First-principles data

| Formula | Space group | System | Theory | Remark | Result |
|---|---|---|---|---|---|
| Al4Te2SeS | P3m1, No. 156 | pressure: 4 GPa | MACE-MPA-0+D3(BJ) (machine-learned potential) | without LO-TO splitting | ω_max(Γ) 437 cm^-1 |
| Nb2BiCsO7 | P4/mmm, No. 123 | - | GGA-PBE | doubtful: it includes the strain energy of another functional's geometry | heat of formation -2.26 eV per atom |
| CdI2-type HfS2 | - | uniaxially strained by -2% along [1-100] | r2SCAN+D3(BJ)-ATM | - | strain energy per atom 4.140 meV per atom; uniaxial stress (+ tensile, − compressive) -2.949 GPa |
| TiHfPb2O6 | I4/m, No. 87 | biaxially strained by -0.8% in the (001) plane | GGA-PBE | - | calculated minimum direct band gap 2.287 eV |
| TeMoO6 | P4mm | - | GGA-PBE | - | K_0 162 GPa |
| Ge3Si3N8 | Pm, No. 6 | biaxially strained by -1% in the (100) plane | SevenNet-l3i5 (machine-learned potential) | - | strain energy per atom 2.620 meV per atom; mean in-plane stress (negative in compression) -3.636 GPa |
| Hf5C2N3 | R-3m, No. 166 | -4.5% biaxial strain parallel to (0001), zero out-of-plane strain | GGA-PBE | - | mean nearest-neighbour (NN) spacing 2.212 Å; shortest N–neighbor distance in the first coordination shell 2.202 Å; maximum first-shell bond length around nitrogen 2.249 Å |
| Ta3PtSi4 | Pm | +2% biaxial strain in the (001) plane | GGA-PBEsol | - | maximum first-shell bond length around platinum 2.414 Å; out-of-plane strain normal to (001) -2.783 % |
| NiCoFe2 | P4/mmm, No. 123 | -2.25% [100] uniaxial strain, lateral dimensions fixed | GGA-PBEsol | - | net magnetic moment μ 1.70 Bohr magnetons per atom |
| FeCo3 | Pm-3m, No. 221 | - | GGA-PBE | without LO-TO splitting | ω_max(Γ) 291 cm^-1 |
| AlAu2LaO4 | C2/m, No. 12 | pressure: 10 GPa | PW91 | - | calculated band gap 0.97 eV |
| IrO2 | P42/mnm | - | GGA-PBE | - | N(E) within ~0.2 eV of E_F 0.503 states/eV per atom |
| Bi2Sb2Se3Te3 | R3m | +1% biaxial strain in the (0001) plane | PBE+D3(BJ) | - | lattice parameter along the a axis 4.248 Å; cell length c 57.65 Å; mass density 7.084 g/cm^3; mean nearest-neighbour (NN) spacing 2.991 Å; shortest Bi–neighbor distance in the first coordination shell 2.894 Å; maximum first-shell bond length around bismuth 3.066 Å |
| NbHf2VO8 | Cmm2, No. 35 | - | MACE-MPA-0 (machine-learned potential) | - | volume 12.3 Å^3/atom |
| AlInLi2Se4 | I-4, No. 82 | - | GGA-PBEsol | - | heat of formation -0.95 eV per atom |
| FeZnO2 | P4/mmm, No. 123 | - | LDA | - | heat of formation -1.21 eV per atom |
| GaTa | Cmmm | +3% uniaxial strain along [010] | LDA | - | N(E) within ~0.2 eV of E_F 0.425 states/eV per atom; mean Fermi velocity ⟨v_F⟩ 5.502 10⁵ m/s; strain energy per atom 7.671 meV per atom; uniaxial stress (+ tensile, − compressive) 5.323 GPa |
| CdSnSe2 | - | 2D form, +0.75% uniaxial strain along the shortest lattice vector | r²SCAN | - | lattice parameter along the a axis 4.057 Å; unit-cell parameter b 11.19 Å; mean nearest-neighbour (NN) spacing 2.631 Å; thickness d from the bottommost to the topmost atom 3.361 Å; shortest Se–neighbor distance in the first coordination shell 2.604 Å; maximum first-shell bond length around selenium 2.828 Å |
| Be2CdN2 | P-3m1, No. 164 | - | WC | - | directionally averaged hole effective mass (harmonic mean) 0.656 m_e |
| AlSc2N3 | P-3m1, No. 164 | - | HSE | - | calculated band gap 1.49 eV |
| Sn2GaAgO6 | R3, No. 146 | - | revPBE+D3(BJ) | doubtful | N(E) within ~0.2 eV of E_F 0.051 states/eV per atom |
| WMoO5 | Amm2, No. 38 | - | vdW-DF-cx | - | N(E) within ~0.2 eV of E_F 0.360 states/eV per atom; spin polarization near the Fermi level -8.88 %; maximum local spin moment 0.597 μB |
| MgZnO2 | Pmn21 | -1.6% uniaxial strain along [001] | rigid-ion Morse (force field) | without LO-TO splitting | ω_max(Γ) 693 cm^-1 |
| NbZr2Hf2N5 | R-3m, No. 166 | - | vdW-DF2 | - | heat of formation -1.74 eV per atom |